Calculated properties

Task: estimate the rev-vdW-DF2 result for TaCp(CO) adsorbed on Al-terminated Al3Ta(110).
Answer: total net Bader charge summed over the adsorbate atoms -1.70 e, ΔWF on adsorption, 1.4 nm² per adsorbate -0.11 eV and largest harmonic frequency of the adsorbed species 3157 cm^-1

Task: estimate the scalar-relativistic MP2 result for an isolated neutral Zn–Y atom pair (lowest electronic state found, relative to the separated-atom limit) (remark: not checked against measurements; less sure, as one determinant describes the pair poorly).
Answer: V(r = 1.8 Å) 6.247 eV and V(r = 2.4 Å) 0.909 eV

Q: What does HSE06 (partly with r²SCAN force constants) + T-matrix and Boltzmann transport give for a substitutional yttrium impurity at the boron site in c-BN (electrically neutral, 1x10^20 defects/cc) (remark: the same calculation in r2SCAN missed its lab check; from a small supercell, whose images affect the defect strongly)?
A: The ⟨τph-def⁻¹⟩ at 3 THz (IFC perturbation only) is 1.8 ns⁻¹, the ⟨τph-def⁻¹⟩ at 4 THz (IFC perturbation only) is 7.1 ns⁻¹, the ⟨τph-def⁻¹⟩ at 6 THz (IFC perturbation only) is 77 ns⁻¹, the ⟨τph-def⁻¹⟩ at 8 THz (IFC perturbation only) is 550 ns⁻¹, the ⟨τph-def⁻¹⟩ at 12 THz (IFC perturbation only) is 200 ns⁻¹ and the ⟨τph-def⁻¹⟩ at 16 THz (IFC perturbation only) is 150 ns⁻¹.

Q: What does scalar-relativistic CCSD(T) give for an isolated neutral Cr–Cs atom pair (lowest electronic state found, relative to the separated-atom limit) (remark: not checked against measurements; less sure, as one determinant describes the pair poorly)?
A: The V(r = 0.9 Å) is 268.5 eV, the V(r = 1.5 Å) is 24.42 eV, the V(r = 2.2 Å) is 1.615 eV, the V(r = 2.4 Å) is 0.574 eV, the V(r = 2.6 Å) is -0.015 eV and the V(r = 2.8 Å) is -0.372 eV.

Q: What does r2SCAN meta-GGA give for a Ga atom (bonded to 4 O; 3.93 Å from the defect) at an O vacancy holding one H (charge -1; as H on metal; the missing O was bonded to 1 In, 1 Ga and 2 Zn; nearest metals Zn at 1.9 Å, Ga at 1.9 Å, In at 2.3 Å, Zn at 2.4 Å and Ga at 3.5 Å) in amorphous InGaZnO4 of low density (5.53 g/cm³) (remark: such values missed their lab check; a learned potential made the glass; it may ionize in a larger cell; metals trap two of the electrons, and in HSE06 such forms are almost never as stable as charge +1)?
A: The ⁷¹Ga C_Q is -14.0 MHz and the electric-field-gradient (EFG) asymmetry η is 0.15.

Q: What does HSE06 hybrid DFT give for a substitutional magnesium impurity at the hafnium site in monoclinic HfZrO4 in #7 (net spin moment: 0 μB for charge 0, 1 μB for charge -1) (remark: the same atoms are lower as another defect; one charge is never the lowest (negative U); one vibration describes it poorly; from an extrapolated curve; such values missed their lab check)?
A: The Huang-Rhys parameter for charge state 0, from the relaxed geometry of charge state -1 is 39 and the Huang-Rhys parameter for charge state -1, from the relaxed geometry of charge state 0 is 120.

Q: What does harmonic transition-state theory on rev-vdW-DF2 give for the reaction Mo(NH3)(Cp)* → Mo(NH3)* + (Cp)* on Mo/N-terminated β-Mo2N(001) (remark: this method missed its lab check on barriers; DFT didn't follow the whole path)?
A: The log10 of the rate constant of the forward reaction in s⁻¹ at 200 °C is 4.2, the log10 of the rate constant of the forward reaction in s⁻¹ at 300 °C is 5.7, the log10 of the rate constant of the forward reaction in s⁻¹ at 400 °C is 6.7 and the log10 kb (s⁻¹ per site, unit coverages) at 300 °C is 4.3.

Q: What does r²SCAN+rVV10 give for one Sr atom on suspended graphene with a H-saturated double vacancy, each of its 4 edge atoms bearing one H (remark: this method missed its lab check)?
A: The binding energy at the global-minimum site with respect to the free atom, positive if bound is 1.64 eV, the energy at the penetration transition state, referenced to the free atom is 1.92 eV, the E_f at the lowest-energy site (μ_Sr = bulk Sr) is 0.34 eV, the relative energy of the pass-through transition state (zero: Sr atom in its bulk) is 3.90 eV, the energy of the most strongly bound site measured from the adatom state on the pristine sheet is -0.39 eV and the energy difference between the penetration transition state and an adatom on the pristine sheet, positive if the transition state is higher is 3.17 eV.

Task: estimate the r²SCAN+rVV10 result for CF2 adsorbed on amorphous SiO2 (OSiMe3: 2.1 nm⁻², OH: 2.1 nm⁻²) (undissociated, 0.69 molecules/nm²) (remark: one small patch, and a learned potential made the glass; the surface is metastable, as it has a lower form; at best metastable, as a reacted form is lower in r2SCAN+rVV10).
Answer: q_ads (Bader, net) 0.01 e and adsorption-induced vacuum level shift -0.06 eV

Task: estimate the binary-encounter-Bethe (BEB) theory on Hartree-Fock orbitals with an ωB97M-V threshold result for gaseous AlMe3 (name: trimethylaluminium (TMA)) (remark: not checked against measurements).
Answer: Maxwell-averaged electron ionisation rate coefficient ⟨σv⟩ at Te = 2 eV 3.4e-16 m³/s, Maxwell-averaged electron ionisation rate coefficient ⟨σv⟩ at Te = 3 eV 2.8e-15 m³/s, Maxwell-averaged electron ionisation rate coefficient ⟨σv⟩ at Te = 5 eV 1.8e-14 m³/s and Maxwell-averaged electron ionisation rate coefficient ⟨σv⟩ at Te = 10 eV 9.1e-14 m³/s

Task: estimate the r²SCAN-D4//ωB97X-D3(BJ) result for the gas-phase dissociative ionization e⁻ + MgI2 → MgI⁺ + I + 2 e⁻ (remark: not checked against measurements).
Answer: thermochemical reaction threshold ΔE(0 K) 10.86 eV

Task: estimate the scalar-relativistic r²SCAN result for an isolated neutral H–Sn atom pair (putative electronic ground state).
Answer: HOMO energy at 1.2 Å -4.41 eV, HOMO energy at 1.3 Å -4.37 eV and HOMO energy at 1.4 Å -4.35 eV

Task: estimate the transition-state theory on ωB97M-V//r²SCAN+rVV10 result for the reaction MoO2Cl* + H2 → MoHO2* + HCl on amorphous HfO2 with 6.7 OH per nm², carrying the product of O-H* + MoO2Cl2 → O-MoO2Cl* + HCl (1.19 nm² cell, gas at 10 Pa) (remark: not checked against measurements; no saddle was found; one patch of a glass that a learned potential made).
Answer: log10 of the site-normalized net reaction rate in s⁻¹ at 150 °C, with competing channels neglected -12.8, log10 of the site-normalized net reaction rate in s⁻¹ at 250 °C, with competing channels neglected -9.7, log10 of the site-normalized net reaction rate in s⁻¹ at 350 °C, with competing channels neglected -7.6 and log10 of the site-normalized net reaction rate in s⁻¹ at 450 °C, with competing channels neglected -6.0

Q: What does r2SCAN meta-GGA give for the fluorine interstitial in tetragonal IrO2 in #136 (F incorporated from HF with loss of H2, at its preferred site coordinated to 2 Ir and 6 O) (remark: not checked against measurements)?
A: The dissolution energy neglecting zero-point vibrations is 4.71 eV and the solution energy E_sol including zero-point energy is 4.67 eV.

Q: What does r²SCAN+rVV10//rev-vdW-DF2 give for H2* on Cl-precovered Rh(111), 7.0 Cl nm⁻² (in-plane cell area 1.01 nm²) (remark: the slab's lower magnetic state isn't used; a rough estimate, and no saddle)?
A: The adlayer penetration energy, referenced to the gas-phase molecule is 0.15 eV.

Q: What does harmonic transition-state theory on optB88-vdW//rev-vdW-DF2 give for the reaction cyclo[CH(SiCl)CHCHCHCH]* → cyclo[CH(Si)CHCHCHCH]* + Cl* on Ni/Si-terminated NiSi(010) (axes b < a < c) (remark: the same calculation in rev-vdW-DF2 missed its lab check on barriers)?
A: The log10 of the rate constant of the forward reaction in s⁻¹ at 200 °C is 7.8, the log10 of the rate constant of the forward reaction in s⁻¹ at 300 °C is 8.6 and the log10 of the rate constant of the forward reaction in s⁻¹ at 400 °C is 9.2.

Task: estimate the r²SCAN+rVV10 result for cubic zinc-blende ZnO with 25% of the cations substituted by Mg (zero stress, one Zn36Mg12O48 special quasirandom structure (SQS)) (remark: not checked against measurements).
Answer: a 4.541 angstrom

Task: estimate the rev-vdW-DF2 result for CH3CN on Cu(111) (remark: this method missed its lab check on binding energies).
Answer: harmonic free energy of adsorption at 10 Pa and 200 °C 0.61 eV, harmonic free energy of adsorption at 10 Pa and 300 °C 0.82 eV and harmonic free energy of adsorption at 10 Pa and 400 °C 1.03 eV

Task: estimate the RPBE//rev-vdW-DF2 result for the reaction TiCp(NH)Cl2* → Ti(HCl)CpNCl* on N/Ti-terminated TiN(100) (remark: only an estimate, as no saddle converged).
Answer: forward barrier Ea,fwd, referenced to the adsorbed reactant 2.85 eV

Task: estimate the HSE06 hybrid DFT result for α-Ga (relaxed using the r2SCAN functional, a the shortest axis and b the longest).
Answer: mean Fermi velocity vF 14.0 ×10⁵ m/s

Task: estimate the rev-vdW-DF2 result for CHCHCH* → C2H2* + CH* on Si-terminated PtSi(011) (lattice parameters b < a < c) (remark: the surface itself rearranges).
Answer: carbon–carbon distance in the transition structure (bond being broken) 2.17 angstrom, TS imaginary mode frequency with a frozen slab (absolute value) 265 cm^-1, transition-state net Bader charge of the adsorbate -1.90 e and ZPE correction to Ea,fwd -0.10 eV

Q: What does r²SCAN+rVV10 give for co-substituted layered hexagonal Al0.75Sc0.25N (no buckling allowed) with Zn at a cation fraction of 4.17% and O at an anion fraction of 4.17% (zero stress, one Al34Sc12Zn2N46O2 special quasirandom structure (SQS))?
A: The mean net Bader charge of Al is 2.52 e, the mean net Bader charge of Sc is 1.89 e, the mean net Bader charge of Zn is 1.17 e, the mean net Bader charge of N is -2.33 e and the mean net Bader charge of O is -1.60 e.

Q: What does RPBE on r²SCAN geometries give for copper interstitial migration in hexagonal Zr in #194 (remark: not checked against measurements; a lower path may be missing; activation energies built on it missed their lab check)?
A: The Em (3D) is 0.27 eV.

Task: estimate the PBEsol (partly with r²SCAN force constants) + T-matrix and Boltzmann transport result for a vacancy on As's site in AlAs (BTE-RTA, T = 300 K, q = +1, n_def = 1e20 cm⁻³, carrier-phonon scattering not included) (remark: the same calculation in r2SCAN missed its lab check on dopants that give free carriers; the defect's scattering is probably a little low; a lower structure may have been missed; this charge state may not be the stable one; rough, as an atom is too loosely held to be harmonic).
Answer: vibrational frequency below which modes carry 50% of the phonon heat flux 2.2 THz and phonon mean free path at 50% cumulative thermal conductivity 30 nm